Calculated properties

We ran RPBE on P grain boundary diffusion along the Σ9 (221)[1-10] symmetric tilt boundary in fcc Cu (remark: the same calculation in r2SCAN missed its lab check) and found that its activation energy including any defect formation (along [1-10]) is 0.69 eV, its activation energy including any defect formation (along [11-4]) is 1.20 eV, its activation energy in the easiest direction minus the bulk's is -0.60 eV and its activation energy in the easiest direction minus the bulk's, plus the segregation energy is -1.11 eV.